Calculated properties

compound & functional & remark & result \\
\hline
P4/mmm MnIr(110) on P21/m NbSe3(10-1) & r2SCAN+rVV10 & - & work of separation 1.66 J/m²; shortest distance across 2.32 Å; contact potential 0.12 eV \\
Ba₃In₂O₆(001) [I4/mmm] covered by BaZnO₂(011̄2) [P3₁21] & r2SCAN+rVV10 with HSE06 band edges & - & valence offset (film less substrate) 0.31 eV; conduction offset (film less substrate) 2.17 eV \\
GaN with an a-Ca₀.₉Hf₀.₁O₁.₁ overlayer & dielectric-dependent PBE0 & a learned potential made the glass & calculated insulator gap 4.914 eV \\
LaGa2 on diamond(111) & r2SCAN with HSE06 band edges & this method failed its lab check & electron barrier 3.50 eV; hole barrier 1.80 eV \\
AlSb(110) [F4̄3m]/BeSe(110) [F4̄3m] interface & r2SCAN+rVV10 & - & work of separation 0.24 J/m²; shortest distance across 2.39 Å; interface dipole -0.13 eV \\
HgCdTe₂(001) [P4̄m2] [zincblende (100)] covered by SrSe(100) [Fm3̄m] & r2SCAN+rVV10 with HSE06 band edges & - & valence offset (film less substrate) -0.81 eV; conduction offset (film less substrate) 1.70 eV \\
BiInO₃(100) [Pna2₁] covered by GaP(100) [F4̄3m] & r2SCAN+rVV10 with HSE06 band edges & - & valence offset (film less substrate) 1.42 eV \\
TaIr–BeTe(110) interface & r2SCAN with HSE06 band edges & this method failed its lab check & electron barrier 1.67 eV; hole barrier 0.74 eV \\
Na₄OI₂(001) [I4/mmm] covered by YF₃(010) [Pnma] & r2SCAN+rVV10 with HSE06 band edges & - & valence offset (film less substrate) -5.29 eV; conduction offset (film less substrate) 1.30 eV \\
amorphous NbTaO5 on GaN & r2SCAN with hybrid band edges & a learned potential made the glass; this method failed a lab check: barrier for electrons & electron barrier 0.725 eV \\
MoP(101̄1) [P6̄m2]/V₂O₅(001) [P2₁/m] & r2SCAN+rVV10 with HSE06 band edges & this method failed a lab check: a barrier's change between two metals on one substrate & electron barrier 0.32 eV; hole barrier 2.51 eV \\
LaAl₀.₂₅Y₀.₇₅O₃/LaSc₀.₂₅In₀.₇₅O₃ heterostructure, (001) orientation, at the in-plane lattice constant of LaSc₀.₂₅In₀.₇₅O₃ & a dielectric-dependent hybrid+SOC & this method failed a lab check: barrier for electrons & electron barrier from the first layer into the second -1.078 eV \\